First-principles data

Rb3Ca2Cl2F5 (I4/mmm) by r2SCAN meta-GGA => Ca–F nearest-neighbor distance 2.20 Å, Ca–Cl nearest-neighbor distance 2.76 Å, Rb–F nearest-neighbor distance 3.13 Å